With transition-state theory on optB88-vdW//r2SCAN+rVV10 (no better than guessing on published processes), we obtain for the initial uptake of Mo(CO)6 after the inhibitor butanal (100 Pa; a full layer wherever it stays) on clean Mo(110) vs. amorphous SiO₂ with 4.1 OH/nm² (precursor at 10 Pa) (remark: r2SCAN+rVV10 missed its lab check on sticking probabilities; first steps on ideal surfaces, not a film's selectivity; one patch of a glass that a learned potential made; the slab has a lower form; this approach missed its lab check on selectivity; uptake on Mo(110) may be too low) a log10 of the uptake rate on Mo(110) over that on SiO2 (150 °C) of -39.6, a log10 of the uptake rate on Mo(110) over that on SiO2 (250 °C) of -32.7 and a log10 of the uptake rate on Mo(110) over that on SiO2 (350 °C) of -27.9.